First-principles data

tungsten ditelluride (space group P63/mmc) was studied in HSE06+D3, where its net magnetic moment μ equals 0.0 μB per atom.